RbPb2YF8 in Pmmm; DFT-r2SCAN; volume: 16.9 Å³/atom
Zr4FeRh3 in P4/mmm; DFT-r2SCAN; net magnetic moment: 0.00 μB/atom